At the HSE06 + spin-orbit coupling level, p-type carriers in SrPdP$_2$O$_7$ (Imma) shows a maximum PF/τ at 300 K of 24 ×10¹⁰ W/(m K² s), a maximum PF/τ at 600 K of 33 ×10¹⁰ W/(m K² s) and a maximum PF/τ at 900 K of 39 ×10¹⁰ W/(m K² s).

At the HSE06 + spin-orbit coupling level, electrons in Ga2SiSe (I-42d) shows a Seebeck coefficient α for a doping density of 1e+18/cm³ at 600 K of -589 uV/K, a Seebeck coefficient α for a doping density of 1e+19/cm³ at 600 K of -393 uV/K, a Seebeck coefficient α for a doping density of 1e+20/cm³ at 600 K of -213 uV/K and a Seebeck coefficient α for a doping density of 1e+21/cm³ at 600 K of -89 uV/K.

According to r2SCAN meta-GGA, monoclinic lanthanum orthotantalate (P2$_1$/c) (at a temperature of 600 K) has a size of cubic forces relative to harmonic forces in per cent for classical thermal motion of 20, a percentage share of four-phonon interactions in the scattering of heat-conducting phonons of 15 and a percentage of lattice thermal conductivity from wave-like tunnelling of 43.

At the r2SCAN meta-GGA level, RhAuZn$_2$ (P4/mmm) shows a relative increase in electrical resistivity with temperature at 300 K of 0.35 % per K, a resistivity ρ at T = 77 K of 1.3 micro-ohm cm, a 8 nm wire resistivity at 300 K along the best of three axes of 23 micro-ohm cm, a current-weighted electron mean free path at 300 K of 30 nm, a Drude momentum relaxation time at 300 K of 29 fs and an electronic heat conductivity λ$_e$ at 300 K by the Wiedemann–Franz–Lorenz law of 100 W/mK.

At the r²SCAN+rVV10 level, GaPSe3S (P1) (at 600 K) shows an a-axis phonon thermal conductivity κ$_{ph}$ of 1.8 W/mK, a b-axis lattice thermal conductivity of 1.8 W/mK and a lattice thermal conductivity along the c axis of 2.2 W/mK.

According to r2SCAN meta-GGA, Ba$_2$Pd(PO$_4$)$_2$ (C2/m) (at a temperature of 300 K) has an intragrain lattice thermal conductivity along a for a grain size of 100 nm of 2.1 W/mK, a b-axis lattice thermal conductivity of a single 100 nm grain of 3.4 W/mK and a lattice thermal conductivity along the c axis within a single 100 nm grain of 2.1 W/mK.

At the HSE06 + spin-orbit coupling level, holes in RbSrPO4 (Pnma) shows a Seebeck coefficient α for a doping density of 1e+18/cm³ at 900 K of 836 uV/K, a Seebeck coefficient α for a doping density of 1e+19/cm³ at 900 K of 637 uV/K, a Seebeck coefficient α for a doping density of 1e+20/cm³ at 900 K of 439 uV/K and a Seebeck coefficient α for a doping density of 1e+21/cm³ at 900 K of 246 uV/K.

At the r²SCAN+rVV10 level, BaSn$_2$IF$_5$ (Pmma) shows an energy above hull (E$_{hull}$) of 0.0 meV/atom, an E$_{coh}$ per atom of 4.45 eV atom⁻¹, a ρ of 5.53 g/cm³ and a spin-orbit-corrected formation energy per atom of -2.766 eV atom⁻¹.

According to r²SCAN+U, Sr3NiScO6 (C2/c) has a root-mean-square displacement of Sr along one axis at 298 K of 0.073 Å, a root-mean-square displacement of Ni along one axis at 298 K of 0.060 Å, a root-mean-square displacement of Sc along one axis at 298 K of 0.064 Å and a root-mean-square displacement of O along one axis at 298 K of 0.081 Å.

At the r2SCAN meta-GGA level, Ti4N5 (I4/m) shows a ρ(300 K) of 76.0 micro-ohm cm.

At the r²SCAN+U level, CaMn(PO$_4$)$_2$ (C2/m) (remark: without LO-TO splitting) shows a highest optical phonon frequency at Γ of 1198 cm^-1.

At the HSE06 + spin-orbit coupling level, p-type carriers in NaSr$_3$Be$_3$(BO$_3$)$_3$F$_4$ (R3m) shows a Seebeck coefficient α for a doping density of 1e+18/cm³ at 900 K of 744 uV/K, a Seebeck coefficient α for a doping density of 1e+19/cm³ at 900 K of 546 uV/K, a Seebeck coefficient α for a doping density of 1e+20/cm³ at 900 K of 348 uV/K and a Seebeck coefficient α for a doping density of 1e+21/cm³ at 900 K of 150 uV/K.

According to r2SCAN meta-GGA, BaGeB2S6 (P1) has a powder SHG coefficient of 16.7 pm/V, a d$_{max}$ for E(2ω) ∥ E(ω) of 26.0 pm/V and a Miller's delta of 0.158 pm/V.

At the r²SCAN+U level, magnesium manganese(III) oxide (Imma) (at a temperature of 600 K) shows a phonon frequency below which 50% of the heat is carried for a grain size of 100 nm of 106 cm^-1 and a phonon frequency below which 90% of the heat is carried for a grain size of 100 nm of 317 cm^-1.

According to r²SCAN+rVV10 and r²SCAN, Ag$_2$CuVTe$_4$ (P-42m) (remark: signs depend on the cell's orientation) has a piezoelectric coefficient d$_{14}$ of 13.5 pC/N and a piezoelectric coefficient d$_{36}$ of 23.6 pC/N.

According to r²SCAN+rVV10, ZnInAlTe$_4$ (I-4) (at a temperature of 600 K) has a size of cubic forces relative to harmonic forces in per cent for classical thermal motion of 27, a percentage share of four-phonon interactions in the scattering of heat-conducting phonons of 16 and a percentage of lattice thermal conductivity from wave-like tunnelling of 4.